First-principles data

Compound  Space group  Theory  E_form [eV/atom]
orthorhombic Sr8Sn6SiGe  No. 42  r2SCAN meta-GGA  -0.74
triclinic Co4PdPt5Ni2  No. 1  SevenNet-l3i5 (machine-learned potential)  -0.01